{"compound": "Sn3Si5", "space_group": "I-42m", "system": "In substituting for Sn (site 2 of 2), 1 in 15", "method": "r²SCAN", "lattice constant a [Å]": 5.871, "lattice constant c [Å]": 11.70, "mean distance from the doped site to its 4 nearest neighbours [Å]": 2.606, "change in volume per atom [%]": -0.025}
{"compound": "InAl3As2Sb2(11-20) surface", "space_group": "R3m", "system": "4.3-Å-thick slab", "method": "PBEsol", "electron affinity [eV]": 3.8}